HSE06+BSE predicts that the (010) surface of In2TiF6 (C2/m) (3.8 Å film) has a binding energy Eb of the lowest-energy direct exciton of 2.549 eV and a lowest optically allowed excitonic transition energy of 1.407 eV.
mTASK gives Hf substituting for U in U3O8 (P-62m) (16.7% Hf) a total spin moment per cell of 2.002 Bohr magnetons and a largest local spin magnetic moment μ_spin of 0.718 Bohr magnetons.
HSE06 hybrid DFT predicts that ZnTiF6(11-20) surface (R-3, No. 148) (13.3 Å thick) has an IP of 10.23 eV.
BLYP predicts that Sr3Ga3Ge2TaO14 (P321, No. 150) has a theoretical widest DOS gap near the Fermi level EF of 3.741 eV and a theoretical electronic gap between occupied and empty levels of 3.741 eV.
DFT (PBEsol) gives K substituting for Na in elpasolite Cs2NaLaCl6 (Fm-3m) (1 in 4) an energy of substitution of 0.13 eV.
HLE16 predicts that the (11-20) surface of KBiSe2 (R3m) (4.2 Å film) has an electron affinity χ of 3.09 eV.
r2SCAN meta-GGA gives Pb substituting for Sn in Ti2SnN (P63/mmc) (1 in 8) an energy of substitution of 0.54 eV.
HSE06 hybrid DFT gives Pb2CdSSe2 (C2) a theoretical energy gap of 0.90 eV.
HSE06 hybrid DFT predicts that ordered Ga0.75Al0.25P0.625Sb0.375 (R3m, No. 160) has a theoretical widest DOS gap near the Fermi level EF of 0.310 eV and a theoretical electronic gap between occupied and empty levels of 0.310 eV.
DD-r2SCANH gives Ni substituting for B (next to 1 As and 3 P) in B7P2As3Sb2 (R3m, No. 160) (1/28 substitution) (remark: doubtful: the moment doesn't fit the electron count, so bands are partly filled on this k-mesh) a theoretical widest DOS gap near the Fermi level EF of 0.256 eV, a theoretical electronic gap between occupied and empty levels of 0.000 eV, a total spin moment per cell of 2 Bohr magnetons and a largest local spin magnetic moment μ_spin of 0.838 Bohr magnetons.
DFT (PBEsol) predicts that a neutral vacancy on the Sr sublattice in SrZn3Sb3 (R-3, No. 148) (28-atom supercell) has a D(E) averaged from about 0.4 eV below to about 0.4 eV above EF of 0.451 states/eV per atom.
DFT (PBEsol) predicts that the (100) surface of VMoRu (P4/nmm) (7.5 Å film) has a vacuum work function of 3.99 eV.
HSE06 hybrid DFT predicts that Nb substituting for Ge in orthorhombic GeSe (Nb doping level: 12.5%) (remark: doubtful) has a total spin moment per cell of 1 Bohr magnetons and a largest local spin magnetic moment μ_spin of 0.816 Bohr magnetons.
DFT (PBEsol) predicts that Ti2FeIr(110) surface (Fm-3m, No. 225) (4.3 Å thick) has a net spin moment of 0.00 μB/atom.
r2SCAN meta-GGA predicts that neutral antisite Ta on the vanadium sublattice in Ta2V3Ni (R-3m, No. 166) (24-atom simulation cell, with respect to the elemental phases) has an E_f of 0.56 eV.
r2SCAN meta-GGA gives N substituting for C (next to 6 Ti) in Ti2W2AlC3 (P-6m2, No. 187) (N doping level: 16.7%) an a-axis length of 3.042 Å, a lattice constant c of 23.62 Å, an avg. dopant–NN distance (6 neighbors) of 2.112 Å and a ΔV_atom/V_atom of -0.707 %.
r2SCAN meta-GGA gives As substituting for Sb in EuMg2Sb2 (P-3m1, No. 164) (As doping level: 25%) a D(E) averaged from about 0.4 eV below to about 0.4 eV above EF of 1.263 states/eV per atom, a spin polarization near the Fermi level of 98.44 %, a total spin moment per cell of 14 Bohr magnetons and a largest local spin magnetic moment μ_spin of 6.555 Bohr magnetons.
r2SCAN meta-GGA predicts that the (10-10) surface of In2AlAs3 (P63mc) (7.3 Å film) has a γ_surf of 0.53 J m-2.
r2SCAN meta-GGA predicts that the (100) surface of SrAg2GaS4 (I-42m) (13.5 Å film) has an average nearest-neighbor distance of 2.417 Å, a height difference between the highest and lowest nuclei in the film of 12.85 Å and a minimum distance between any two atoms of 2.257 Å.
DFT-LDA predicts that cubic PdSe2(001) surface (6.2 Å thick) (remark: doubtful) has a D(E) averaged from about 0.2 eV below to about 0.2 eV above EF of 0.325 states/eV per atom.
mBEEF predicts that In2HfSiO7(010) surface (Cm, No. 8) (13.2 Å thick) has an electron affinity χ of 4.06 eV.
r2SCAN+rVV10 gives Zn substituting for Co in ScCoSn4 (Fmmm, No. 69) (1/4 substitution) a D(E) averaged from about 0.4 eV below to about 0.4 eV above EF of 0.544 states/eV per atom.
MACE-MPA-0 (machine-learned potential) gives Mn2FeGa(110) surface (Fm-3m, No. 225) (8.2 Å thick) a γ_surf of 1.88 J m-2.
DFT (PBEsol) gives AuSn4Sb(001) surface (C2/c, No. 15) (5.9 Å thick) a vacuum work function of 4.30 eV.